Calculated properties

elementary step W(C₂H₄)Cl₄* + * → WCl₄* + C₂H₄* on W(110) by r²SCAN+rVV10//rev-vdW-DF2 (remark: the same calculation in rev-vdW-DF2 missed its lab check) -> energy barrier for the surface reaction from the adsorbed initial state 0.66 eV
the reaction CH3C(C)C* → CH3CC* + C* on Ru(0001) by r²SCAN+rVV10//rev-vdW-DF2 (remark: the same calculation in rev-vdW-DF2 missed its lab check) -> energy barrier for the surface reaction from the adsorbed initial state 0.82 eV
the reaction TiNCl* → TiCl* + N* on N/Ti-terminated TiN(100) by optB88-vdW//rev-vdW-DF2 (remark: the same calculation in rev-vdW-DF2 missed its lab check) -> energy barrier for the surface reaction from the adsorbed initial state 3.39 eV
reaction Al(CH3CH(CH2)CH3)3* → Al(CH3CH(CH2)CH3)2* + CH3CH(CH2)CH3* on Al-terminated Al3Ti(110) by r²SCAN+rVV10//rev-vdW-DF2 (remark: the same calculation in rev-vdW-DF2 missed its lab check) -> energy barrier for the surface reaction from the adsorbed initial state 0.06 eV, apparent activation energy relative to the gas-phase reactant -1.09 eV
the reaction Rh(Cp)* → Rh* + (Cp)* on Rh(111) by optB88-vdW//rev-vdW-DF2 (remark: the same calculation in rev-vdW-DF2 missed its lab check; DFT didn't follow the whole path) -> energy barrier for the surface reaction from the adsorbed initial state 0.76 eV
Al(CH₃CH(CH₂)CH₃)2(acac)* → Al(CH₃CH(CH₂)CH₃)2* + acac* on the Al/Sc-terminated Al₃Sc(111) surface, acac: acetylacetonate by RPBE//rev-vdW-DF2 (remark: DFT didn't follow the whole path; the reactant is unbound in this method, so this means little) -> energy barrier for the surface reaction from the adsorbed initial state 0.38 eV
reaction AlH(acac)* → AlH* + acac* on Al-terminated RuAl(100), acac: acetylacetonate by r²SCAN+rVV10//rev-vdW-DF2 (remark: the same calculation in rev-vdW-DF2 missed its lab check; an earlier saddle may be higher; the saddle is mainly another motion than the bond's breaking) -> energy barrier for the surface reaction from the adsorbed initial state 1.80 eV
cyclo[CH(SiI₃)CHCHCHCH](a) → Cp(a) + SiI₃(a) step on a NiSi₂(111) slab with Si termination by r²SCAN+rVV10//rev-vdW-DF2 (remark: the same calculation in rev-vdW-DF2 missed its lab check; a lower path, on which other bonds change too, may exist) -> energy barrier for the surface reaction from the adsorbed initial state 1.73 eV, apparent activation energy relative to the gas-phase reactant -0.10 eV
the reaction CCCHCO* → CHCC* + CO* on Si-terminated CoSi2(111) by r²SCAN+rVV10//rev-vdW-DF2 (remark: the same calculation in rev-vdW-DF2 missed its lab check) -> energy barrier for the surface reaction from the adsorbed initial state 0.98 eV
reaction SiCl2I* → SiCl2* + I* on Si-terminated ZrSi2(021) (axes c < a < b) by r²SCAN+rVV10//rev-vdW-DF2 (remark: the same calculation in rev-vdW-DF2 missed its lab check) -> energy barrier for the surface reaction from the adsorbed initial state 0.15 eV
bond scission in adsorbed C₂H₂ to give 2 CH* on Mo(110) by r²SCAN+rVV10//rev-vdW-DF2 (remark: the same calculation in rev-vdW-DF2 missed its lab check) -> energy barrier for the surface reaction from the adsorbed initial state 1.07 eV, apparent activation energy relative to the gas-phase reactant -3.40 eV
dissociation step Mo(NH₂)F₆(ad) → MoF₆(ad) + NH₂(ad) on β-Mo₂N(001) with mixed Mo/N termination by r²SCAN+rVV10//rev-vdW-DF2 (remark: the same calculation in rev-vdW-DF2 missed its lab check; may include the slab's own magnetism; the barrier may be too low, as DFT didn't follow the whole path) -> energy barrier for the surface reaction from the adsorbed initial state 0.41 eV
surface reaction Al(CH₃)₂Cl_ads → Al(CH₃)₂_ads + Cl_ads on RhAl(110), Al/Rh termination by optB88-vdW//rev-vdW-DF2 (remark: the same calculation in rev-vdW-DF2 missed its lab check; the top lies below the separated reactants or products) -> energy barrier for the surface reaction from the adsorbed initial state 0.12 eV, apparent activation energy relative to the gas-phase reactant -1.45 eV
elementary step CNH₂* + * → CNH* + H* on Cu(111) by r²SCAN+rVV10//rev-vdW-DF2 (remark: the same calculation in rev-vdW-DF2 missed its lab check) -> energy barrier for the surface reaction from the adsorbed initial state 1.49 eV
elementary step CHCHCHCCCHO* + * → CCHCHCCCHO* + H* on Ir(211) by rev-vdW-DF2 (remark: this method missed its lab check) -> energy barrier for the surface reaction from the adsorbed initial state 0.60 eV
elementary step CH₃* + * → CH₂* + H* on Co(0001) by r²SCAN+rVV10//rev-vdW-DF2 (remark: the same calculation in rev-vdW-DF2 missed its lab check) -> energy barrier for the surface reaction from the adsorbed initial state 0.85 eV